Sc4CS3 [Cmmm]
functional: PBEsol
enthalpy of formation: -1.7 eV per atom

Y5GaGe3 [Cm]
functional: r2SCAN
enthalpy of formation: -0.9 eV per atom